Formula & System & Functional & Remark & Result \\
\hline
amorphous 3:1:1 indium-gallium-zinc oxide & O atom (bonded to 3 In; 3.76 Å from the defect) at interstitial H (charge +1; as a hydroxyl; nearest metals In at 2.6 Å, In at 2.7 Å, Zn at 2.9 Å, In at 2.9 Å and In at 3.1 Å) & r2SCAN & such values missed their lab check; a learned potential made the glass & ¹⁷O quadrupolar coupling constant C_Q 5.00 MHz; quadrupole asymmetry parameter η 0.59 \\
α-quartz silicon dioxide & F-Zr pair ($\mathrm{F_{O}}$–$\mathrm{Zr_{Si}}$), charge state -1 & r2SCAN & such values missed their lab check & ΔE$_B$(Si 2p) w.r.t. perfect bulk (initial-state approx., 1 atom, 4.1 Å from defect center) -1.15 eV \\